Computed values

compound & symmetry & system & functional & result \\
\hline
HfZrTa2Se8 & Cm & - & r2SCAN+rVV10 & DOS within ~0.4 eV of E$_F$ 0.385 states/eV per atom \\
Ti$_4$MoC$_4$N & R$\bar{3}$m, #166 & point defect Bi$_{Mo}$, substituted fraction x = 1/4 & PBEsol & DOS within ~0.4 eV of E$_F$ 0.337 states/eV per atom \\
L12 TaCo$_3$ & - & - & PBEsol & DOS within ~0.4 eV of E$_F$ 1.078 states/eV per atom \\
body-centered cubic Li & - & - & r2SCAN & DOS within ~0.4 eV of E$_F$ 0.435 states/eV per atom \\
Co$_5$Ni & P$\bar{6}$2m, #189 & point defect V$_{Ni}^{0}$, 36-atom supercell & OFR2 & DOS within ~0.4 eV of E$_F$ 0.879 states/eV per atom; spin polarization P close to the Fermi level -63.61 %; net spin magnetization integrated over the cell 53.05 Bohr magnetons; largest atomic spin magnetic moment 1.714 Bohr magnetons \\
Ca$_6$Pd$_2$Ge & P31m, #157 & point defect Pt$_{Pd}$, substituted fraction x = 1/6 & HSE06 & DOS within ~0.4 eV of E$_F$ 0.462 states/eV per atom \\
B2 RuAl & - & point defect Re$_{Ru}$, substituted fraction x = 1/16 & rVV10 & DOS within ~0.4 eV of E$_F$ 0.731 states/eV per atom \\
RuFeIr$_4$ & Pmmm, #47 & point defect V$_{Fe}^{0}$, 36-atom supercell & HSE12s & DOS within ~0.4 eV of E$_F$ 0.652 states/eV per atom; spin polarization P close to the Fermi level -3.31 %; net spin magnetization integrated over the cell 15.78 Bohr magnetons; largest atomic spin magnetic moment 3.811 Bohr magnetons \\